DFT results

| Formula | Functional | Remark | Result |
|---|---|---|---|
| cubic SiGe (110) on top of cubic ScNiBi (110) | r2SCAN+rVV10 | - | W_sep 1.95 J/m2; closest atomic contact across the interface 2.25 Å |
| indium arsenide/InAsP (P fraction 0.1875) interface on InAs0.75P0.25(001) | HSE06 + spin-orbit coupling | - | CBM of InAs0.8125P0.1875 relative to InAs 0.0862 eV; VBM of InAs relative to InAs0.8125P0.1875 0.0929 eV; computed bandgap of InAs 0.308 eV; computed bandgap of InAs0.8125P0.1875 0.487 eV |
| Pbcn W2C(010) on P42/mnm MgSb2O6(101) | r2SCAN+rVV10 with HSE06 band edges | this method failed a lab check: a barrier's change between two metals on one substrate | Schottky barrier height for electrons -0.132 eV; Schottky barrier height for holes 3.40 eV |
| orthorhombic molybdenum trioxide (100) grown on B1 potassium fluoride (100) | r2SCAN+rVV10 with HSE06 band edges | - | VBM of MoO3 relative to KF -1.09 eV; CBM of MoO3 relative to KF -6.28 eV |